Computed values

According to DFT-LDA, neutral interstitial F in AlInO$_3$ (R3c, rhombohedral) (40-atom supercell) has a net magnetic moment of the simulation cell (spin only) of 0.994 Bohr magnetons and a maximum local spin moment of 0.156 Bohr magnetons. At the r²SCAN+rVV10 level, substitutional Cd on the In site in Al$_2$InP$_3$ (I$\bar{4}$m2, tetragonal) (site fraction 1/5) (remark: doubtful: the moment doesn't fit the electron count, so bands are partly filled on this k-mesh) shows a net magnetic moment of the simulation cell (spin only) of 0.723 Bohr magnetons and a maximum local spin moment of 0.047 Bohr magnetons. At the r2SCAN meta-GGA level, a neutral S-site vacancy in a sheet of zirconium disulfide (36-atom supercell) (remark: doubtful) shows a net magnetic moment of the simulation cell (spin only) of 0.500 Bohr magnetons and a maximum local spin moment of 0.033 Bohr magnetons. At the r2SCAN meta-GGA level, substitutional B on the Si site in GeN$_2$OSi (P2$_1$, monoclinic) (site fraction 1/6) shows a net magnetic moment of the simulation cell (spin only) of 1 Bohr magnetons and a maximum local spin moment of 0.287 Bohr magnetons. According to DFT (PBEsol), substitutional Cr on the Bi site (site 1 of 2) in bismuth selenide (Pnma, orthorhombic) (12.5% Cr-doped) has a net magnetic moment of the simulation cell (spin only) of 3 Bohr magnetons and a maximum local spin moment of 2.875 Bohr magnetons. At the WC level, a neutral Sc-site vacancy in AlN$_2$Sc (P4/mmm, tetragonal) (32-atom supercell) (remark: doubtful) shows a net magnetic moment of the simulation cell (spin only) of 0.464 Bohr magnetons and a maximum local spin moment of 0.044 Bohr magnetons. According to r²SCAN+D3(BJ), Bi substituting for Te in Cd2SeTe (P3m1) (1 in 9) (remark: doubtful) has a net magnetic moment of the simulation cell (spin only) of 1 Bohr magnetons. According to LDA+U, substitutional vanadium on the W site (next to 6 S) in S$_3$SeW$_2$ (P3m1, trigonal) (25% V-doped) has a net magnetic moment of the simulation cell (spin only) of 1 Bohr magnetons and a maximum local spin moment of 1.123 Bohr magnetons. According to DFT (PBEsol), substitutional Al on the Cd site (site 2 of 4) in Cd$_4$S$_3$Se$_2$Zn (R3m, rhombohedral) (8.33% Al-doped) (remark: doubtful) has a net magnetic moment of the simulation cell (spin only) of 0.274 Bohr magnetons and a maximum local spin moment of 0.009 Bohr magnetons. At the r2SCAN meta-GGA level, substitutional Ge on the In site (site 3 of 3) in AlIn$_3$O$_6$ (R3, rhombohedral) (16.7% Ge-doped) (remark: doubtful) shows a net magnetic moment of the simulation cell (spin only) of 0.093 Bohr magnetons and a maximum local spin moment of 0.040 Bohr magnetons. At the DFT (PBEsol) level, substitutional Cl on the S site (site 1 of 3) in a sheet of Pt$_4$S$_7$Se (site fraction 1/21) (remark: doubtful: the moment doesn't fit the electron count, so bands are partly filled on this k-mesh) shows a net magnetic moment of the simulation cell (spin only) of 0.500 Bohr magnetons and a maximum local spin moment of 0.049 Bohr magnetons. According to DFT (PBEsol), substitutional P on the Si site (site 3 of 11) in GeSi$_{11}$ (P3m1, trigonal) (site fraction 1/44) (remark: doubtful) has a net magnetic moment of the simulation cell (spin only) of 0.332 Bohr magnetons and a maximum local spin moment of 0.015 Bohr magnetons.